Computed values

crystal  system  method  distance from the I atom to its nearest neighbour, Al (charge +2) [Å]  displacement of the I atom from the lattice site (charge +2) [Å]  distance from the I atom to its nearest neighbour, Al (charge +1) [Å]  displacement of the I atom from the lattice site (charge +1) [Å]  distance from the I atom to its nearest neighbour, Al (charge 0) [Å]  displacement of the I atom from the lattice site (charge 0) [Å]
zinc-blende AlAs  I$_{As}$  DD-RSH-CAM  2.81  0.02  2.77  0.14  2.77  0.13